Compound & Case & Functional & Remark & Shift of the onset of the O K-edge absorption (relative to the same atom without the defect) [eV] & Shift of the centroid of the O K-edge absorption (relative to the same atom without the defect) [eV] \\
\hline
low-density amorphous structure of InGaZnO4 at 4.75 grams per cubic centimetre & O atom (of a hydroxyl; neighbours Ga at 1.97 Å (which has 4 O), In at 2.24 Å (5 O), Zn at 2.31 Å (5 O); H at 0.966 Å; 0.97 Å from the defect) at interstitial H (charge +1; as a hydroxyl; nearest metals Ga at 2.4 Å, In at 2.6 Å, Zn at 2.8 Å, Ga at 3.2 Å and Zn at 3.3 Å) & r2SCAN with a full core hole & such values missed their lab check; a learned potential made the glass & 1.10 & 0.52 \\